the O interstitial solute at the 77° (9 -5 -4 -3)/(-3 8 -5 -7) asymmetric GB in hcp-Ru (MLIP stability rank 73/116 (rank 1 most stable), solute coverage 1.09 atoms/nm²) was studied in RPBE (remark: not checked against measurements), where its segregation energy from its most stable site in bulk Ru (negative if bound) equals -0.52 eV.